Simulation summary

According to r2SCAN meta-GGA, a Ga atom (neighbours O at 1.81, 1.84 and 1.89 Å; H at 1.63 Å; nearest metal Ga at 2.99 Å; 1.63 Å from the defect) at an O vacancy holding one H (charge +1; as H on metal; the missing O was bonded to 1 In, 1 Ga and 1 Zn; nearest metals Ga at 1.7 Å, Zn at 2.0 Å, In at 2.3 Å, Ga at 2.8 Å and Ga at 3.3 Å) in low-density non-crystalline InGaZnO4 (mass density 5.53 g/cm³) (remark: not checked against measurements; a learned potential made the glass; includes a lasting rearrangement of the glass; without the cell's charged background, about 0.2 eV higher per unit of positive charge; with the core hole its sign may differ) has an initial-state Ga 1s binding-energy shift (relative to its element's mean in the defect-free film) of 0.99 eV and an initial-state Ga 1s binding-energy shift (relative to the same atom without the defect) of 0.67 eV. At the r2SCAN meta-GGA level, a Ga atom (bonded to 5 O; to 4 O without the defect; 2.51 Å from the defect) at interstitial H (charge -1; as a hydroxyl; nearest metals Ga at 2.3 Å, Zn at 2.4 Å, Ga at 2.5 Å, Ga at 2.6 Å and Ga at 2.7 Å) in amorphous Ga-Zn oxide (Ga:Zn = 5:1) (remark: not checked against measurements; a learned potential made the glass; metals trap two of the electrons, and in HSE06 such forms are almost never as stable as charge +1; includes a lasting rearrangement of the glass; without the cell's charged background, about 0.2 eV higher per unit of positive charge; with the core hole its sign may differ) shows an initial-state Ga 1s binding-energy shift (relative to its element's mean in the defect-free film) of 0.37 eV and an initial-state Ga 1s binding-energy shift (relative to the same atom without the defect) of 0.08 eV. According to r2SCAN meta-GGA, a Ga atom (bonded to 5 O; 3.34 Å from the defect) at interstitial H (charge -1; as a hydroxyl; nearest metals Ga at 2.4 Å, Ga at 2.4 Å, Ga at 2.8 Å, Ga at 3.0 Å and Ga at 3.3 Å) in a-Ga2O3 (remark: not checked against measurements; a learned potential made the glass; metals trap two of the electrons, and in HSE06 such forms are almost never as stable as charge +1; includes a lasting rearrangement of the glass; without the cell's charged background, about 0.2 eV higher per unit of positive charge; with the core hole its sign may differ) has an initial-state Ga 1s binding-energy shift (relative to its element's mean in the defect-free film) of -0.13 eV and an initial-state Ga 1s binding-energy shift (relative to the same atom without the defect) of 0.06 eV. According to r2SCAN meta-GGA, a Ga atom (bonded to 4 O; to 5 O without the defect; 3.38 Å from the defect) at an O vacancy holding two H (charge 0; as two H on metals; the missing O was bonded to 2 Ga and 1 Zn; nearest metals Ga at 1.8 Å, Zn at 2.0 Å, Zn at 2.5 Å, Zn at 2.6 Å and Zn at 3.5 Å) in non-crystalline Ga-Zn oxide of metal composition Ga:Zn = 1:2 (remark: not checked against measurements; a learned potential made the glass; includes a lasting rearrangement of the glass; with the core hole its sign may differ) has an initial-state Ga 1s binding-energy shift (relative to its element's mean in the defect-free film) of -0.08 eV and an initial-state Ga 1s binding-energy shift (relative to the same atom without the defect) of -0.54 eV. At the r2SCAN meta-GGA level, a Ga atom (bonded to 4 O; to 5 O without the defect; 3.42 Å from the defect) at an O vacancy holding one H (charge +1; as H on metal; the missing O was bonded to 1 In and 3 Ga; nearest metals Ga at 2.0 Å, In at 2.3 Å, Ga at 2.4 Å, Ga at 2.9 Å and In at 3.6 Å) in non-crystalline In-Ga oxide of metal composition In:Ga = 1:5 (remark: not checked against measurements; a learned potential made the glass; without the cell's charged background, about 0.2 eV higher per unit of positive charge; with the core hole its sign may differ) shows an initial-state Ga 1s binding-energy shift (relative to its element's mean in the defect-free film) of 0.05 eV and an initial-state Ga 1s binding-energy shift (relative to the same atom without the defect) of -0.07 eV. According to r2SCAN meta-GGA, a Ga atom (bonded to 4 O; 3.32 Å from the defect) at interstitial H (charge +1; as a hydroxyl; nearest metals Zn at 2.6 Å, Zn at 2.6 Å, In at 2.6 Å, Zn at 2.8 Å and Zn at 2.8 Å) in amorphous oxide with a metal composition of In:Ga:Zn = 5:1:6 (remark: not checked against measurements; a learned potential made the glass; includes a lasting rearrangement of the glass; without the cell's charged background, about 0.2 eV higher per unit of positive charge; with the core hole its sign may differ) has an initial-state Ga 1s binding-energy shift (relative to its element's mean in the defect-free film) of 0.37 eV and an initial-state Ga 1s binding-energy shift (relative to the same atom without the defect) of 0.04 eV. According to r2SCAN meta-GGA, a Ga atom (bonded to 5 O; 2.34 Å from the defect) at an O vacancy holding two H (charge +2; as one H on metal and a hydroxyl; the missing O was bonded to 1 In and 3 Zn; nearest metals In at 2.0 Å, Zn at 2.1 Å, Zn at 2.3 Å, Zn at 2.8 Å and Zn at 3.1 Å) in amorphous oxide with a metal composition of In:Ga:Zn = 3:1:1 (remark: not checked against measurements; a learned potential made the glass; without the cell's charged background, about 0.2 eV higher per unit of positive charge; with the core hole its sign may differ) has an initial-state Ga 1s binding-energy shift (relative to its element's mean in the defect-free film) of -0.34 eV and an initial-state Ga 1s binding-energy shift (relative to the same atom without the defect) of 0.28 eV. According to r2SCAN meta-GGA, a Ga atom (bonded to 4 O; 2.39 Å from the defect) at interstitial H (charge -1; as a hydroxyl; nearest metals Ga at 2.4 Å, Zn at 2.5 Å, Zn at 2.5 Å, Ga at 2.8 Å and In at 3.0 Å) in amorphous oxide with a metal composition of In:Ga:Zn = 1:4:1 (remark: not checked against measurements; a learned potential made the glass; it may ionize in a larger cell; metals trap two of the electrons, and in HSE06 such forms are almost never as stable as charge +1; without the cell's charged background, about 0.2 eV higher per unit of positive charge; with the core hole its sign may differ) has an initial-state Ga 1s binding-energy shift (relative to its element's mean in the defect-free film) of -0.16 eV and an initial-state Ga 1s binding-energy shift (relative to the same atom without the defect) of 0.19 eV. At the r2SCAN meta-GGA level, a Ga atom (bonded to 4 O; 3.11 Å from the defect) at an O vacancy (charge 0; the missing O was bonded to 2 In and 1 Ga; nearest metals In at 1.8 Å, In at 2.3 Å, Ga at 3.0 Å, Ga at 3.1 Å and Ga at 3.3 Å) in non-crystalline In-Ga oxide of metal composition In:Ga = 1:1 (remark: not checked against measurements; a learned potential made the glass; with the core hole its sign may differ) shows an initial-state Ga 1s binding-energy shift (relative to its element's mean in the defect-free film) of 0.07 eV and an initial-state Ga 1s binding-energy shift (relative to the same atom without the defect) of 0.06 eV. According to r2SCAN meta-GGA, a Ga atom (bonded to 4 O; 3.26 Å from the defect) at interstitial H (charge +1; as a hydroxyl; nearest metals Ga at 2.6 Å, Zn at 2.6 Å, Ga at 2.6 Å, Ga at 2.9 Å and Ga at 3.3 Å) in amorphous oxide with a metal composition of In:Ga:Zn = 2:3:1 (remark: not checked against measurements; a learned potential made the glass; without the cell's charged background, about 0.2 eV higher per unit of positive charge; with the core hole its sign may differ) has an initial-state Ga 1s binding-energy shift (relative to its element's mean in the defect-free film) of -0.34 eV and an initial-state Ga 1s binding-energy shift (relative to the same atom without the defect) of 0.21 eV. According to r2SCAN meta-GGA, a Ga atom (bonded to 5 O; to 4 O without the defect; 3.50 Å from the defect) at an O vacancy (charge 0; the missing O was bonded to 2 In and 2 Ga; nearest metals Ga at 1.8 Å, In at 1.8 Å, Ga at 2.2 Å, In at 2.8 Å and Ga at 3.5 Å) in non-crystalline In-Ga oxide of metal composition In:Ga = 1:2 (remark: not checked against measurements; a learned potential made the glass; includes a lasting rearrangement of the glass; with the core hole its sign may differ) has an initial-state Ga 1s binding-energy shift (relative to its element's mean in the defect-free film) of -0.22 eV and an initial-state Ga 1s binding-energy shift (relative to the same atom without the defect) of -0.26 eV. At the r2SCAN meta-GGA level, a Ga atom (neighbours O at 1.85, 1.88, 1.95, 1.96 and 2.01 Å; nearest metal Zn at 2.80 Å) in amorphous In-Ga-Zn oxide (In:Ga:Zn = 1:1:2) (defect-free, quenched sample 1) (remark: not checked against measurements; a learned potential made the glass) shows an initial-state Ga 1s binding-energy shift (relative to its element's mean in the defect-free film) of -0.21 eV. According to r2SCAN meta-GGA, a Ga atom (bonded to 4 O; 3.05 Å from the defect) at interstitial H (charge -1; as H on metal; nearest metals Ga at 1.7 Å, In at 1.9 Å, Zn at 2.2 Å, Ga at 3.0 Å and In at 3.4 Å) in amorphous oxide with a metal composition of In:Ga:Zn = 3:1:2 (remark: not checked against measurements; a learned potential made the glass; the structure isn't a minimum in HSE06; usually not the lowest form at this charge; without the cell's charged background, about 0.2 eV higher per unit of positive charge; with the core hole its sign may differ) has an initial-state Ga 1s binding-energy shift (relative to its element's mean in the defect-free film) of -0.10 eV and an initial-state Ga 1s binding-energy shift (relative to the same atom without the defect) of -0.21 eV. At the r2SCAN meta-GGA level, a Ga atom (bonded to 4 O; 2.77 Å from the defect) at an O vacancy holding one H (charge -1; as H on metal; the missing O was bonded to 3 In and 1 Ga; nearest metals In at 1.7 Å, Ga at 2.2 Å, In at 2.2 Å, Ga at 2.5 Å and Ga at 3.5 Å) in non-crystalline In-Ga oxide of metal composition In:Ga = 2:1 (remark: not checked against measurements; a learned potential made the glass; metals trap two of the electrons, and in HSE06 such forms are almost never as stable as charge +1; without the cell's charged background, about 0.2 eV higher per unit of positive charge; with the core hole its sign may differ) shows an initial-state Ga 1s binding-energy shift (relative to its element's mean in the defect-free film) of 0.03 eV and an initial-state Ga 1s binding-energy shift (relative to the same atom without the defect) of -0.05 eV. At the r2SCAN meta-GGA level, a Ga atom (bonded to 5 O; to 4 O without the defect; 2.45 Å from the defect) at interstitial H (charge -1; as a hydroxyl; nearest metals Zn at 2.3 Å, Ga at 2.4 Å, Ga at 2.4 Å, In at 2.8 Å and In at 3.2 Å) in amorphous In-Ga-Zn oxide (In:Ga:Zn = 1:3:2) (remark: not checked against measurements; a learned potential made the glass; metals trap two of the electrons, and in HSE06 such forms are almost never as stable as charge +1; includes a lasting rearrangement of the glass; without the cell's charged background, about 0.2 eV higher per unit of positive charge; with the core hole its sign may differ) shows an initial-state Ga 1s binding-energy shift (relative to its element's mean in the defect-free film) of 0.41 eV and an initial-state Ga 1s binding-energy shift (relative to the same atom without the defect) of 0.19 eV. At the r2SCAN meta-GGA level, a Ga atom (neighbours O at 1.80, 1.90, 1.90, 1.97 and 2.00 Å; nearest metal Ga at 2.87 Å; 2.33 Å from the defect) at interstitial H (charge +1; as a hydroxyl; nearest metals Ga at 2.3 Å, Ga at 2.5 Å, Ga at 2.5 Å, In at 2.6 Å and Zn at 3.0 Å) in amorphous oxide with a metal composition of In:Ga:Zn = 2:2:1 (remark: not checked against measurements; a learned potential made the glass; without the cell's charged background, about 0.2 eV higher per unit of positive charge; with the core hole its sign may differ) shows an initial-state Ga 1s binding-energy shift (relative to its element's mean in the defect-free film) of 0.08 eV and an initial-state Ga 1s binding-energy shift (relative to the same atom without the defect) of 0.47 eV. According to r2SCAN meta-GGA, a Ga atom (bonded to 4 O; 2.40 Å from the defect) at an O vacancy holding one H (charge +1; as H on metal; the missing O was bonded to 3 Ga; nearest metals Ga at 1.9 Å, Ga at 2.4 Å, Ga at 2.6 Å, Ga at 3.0 Å and Zn at 3.3 Å) in non-crystalline Ga-Zn oxide of metal composition Ga:Zn = 2:1 (remark: not checked against measurements; a learned potential made the glass; includes a lasting rearrangement of the glass; without the cell's charged background, about 0.2 eV higher per unit of positive charge; with the core hole its sign may differ) has an initial-state Ga 1s binding-energy shift (relative to its element's mean in the defect-free film) of -0.72 eV and an initial-state Ga 1s binding-energy shift (relative to the same atom without the defect) of -0.37 eV. At the r2SCAN meta-GGA level, a Ga atom (bonded to 4 O; 3.27 Å from the defect) at an O vacancy holding one H (charge -1; as H on metal; the missing O was bonded to 2 Ga and 1 Zn; nearest metals Ga at 1.9 Å, Zn at 1.9 Å, Ga at 2.4 Å, Zn at 3.2 Å and Ga at 3.3 Å) in non-crystalline Ga-Zn oxide of metal composition Ga:Zn = 1:1 (remark: not checked against measurements; a learned potential made the glass; metals trap two of the electrons, and in HSE06 such forms are almost never as stable as charge +1; without the cell's charged background, about 0.2 eV higher per unit of positive charge; with the core hole its sign may differ) shows an initial-state Ga 1s binding-energy shift (relative to its element's mean in the defect-free film) of -0.27 eV and an initial-state Ga 1s binding-energy shift (relative to the same atom without the defect) of -0.45 eV. At the r2SCAN meta-GGA level, a Ga atom (neighbours O at 1.77, 1.78 and 1.79 Å; nearest metal Zn at 3.07 Å; 2.04 Å from the defect) at an O vacancy (charge +2; the missing O was bonded to 1 Ga and 2 Zn; nearest metals Zn at 2.0 Å, Ga at 2.0 Å, Zn at 2.5 Å, Zn at 3.2 Å and Ga at 3.2 Å) in amorphous Ga-Zn oxide (Ga:Zn = 1:5) (remark: not checked against measurements; a learned potential made the glass; without the cell's charged background, about 0.2 eV higher per unit of positive charge; with the core hole its sign may differ) shows an initial-state Ga 1s binding-energy shift (relative to its element's mean in the defect-free film) of 1.29 eV and an initial-state Ga 1s binding-energy shift (relative to the same atom without the defect) of 1.53 eV. At the r2SCAN meta-GGA level, a Ga atom (bonded to 5 O; 3.98 Å from the defect) at an O vacancy holding two H (charge +2; as one H on metal and a hydroxyl; the missing O was bonded to 3 In; nearest metals In at 2.0 Å, In at 2.2 Å, In at 2.2 Å, Ga at 3.0 Å and Zn at 3.1 Å) in amorphous oxide with a metal composition of In:Ga:Zn = 4:2:3 (remark: not checked against measurements; a learned potential made the glass; without the cell's charged background, about 0.2 eV higher per unit of positive charge; with the core hole its sign may differ) shows an initial-state Ga 1s binding-energy shift (relative to its element's mean in the defect-free film) of 0.17 eV and an initial-state Ga 1s binding-energy shift (relative to the same atom without the defect) of 0.08 eV. According to r2SCAN meta-GGA, a Ga atom (bonded to 5 O; to 6 O without the defect; 3.66 Å from the defect) at an O vacancy holding one H (charge +1; as H on metal; the missing O was bonded to 1 In and 2 Ga; nearest metals Ga at 2.1 Å, Ga at 2.4 Å, In at 2.7 Å, Zn at 3.2 Å and Zn at 3.2 Å) in amorphous oxide with a metal composition of In:Ga:Zn = 2:1:2 (remark: not checked against measurements; a learned potential made the glass; without the cell's charged background, about 0.2 eV higher per unit of positive charge; with the core hole its sign may differ) has an initial-state Ga 1s binding-energy shift (relative to its element's mean in the defect-free film) of 0.10 eV and an initial-state Ga 1s binding-energy shift (relative to the same atom without the defect) of 0.17 eV. According to r2SCAN meta-GGA, a Ga atom (bonded to 4 O; to 5 O without the defect; 2.09 Å from the defect) at an O vacancy (charge 0; the missing O was bonded to 1 In, 2 Ga and 1 Zn; nearest metals Ga at 1.6 Å, In at 1.7 Å, Ga at 2.1 Å, Zn at 2.5 Å and Zn at 3.6 Å) in amorphous oxide with a metal composition of In:Ga:Zn = 1:2:1 (remark: not checked against measurements; a learned potential made the glass; with the core hole its sign may differ) has an initial-state Ga 1s binding-energy shift (relative to its element's mean in the defect-free film) of 0.26 eV and an initial-state Ga 1s binding-energy shift (relative to the same atom without the defect) of 0.35 eV.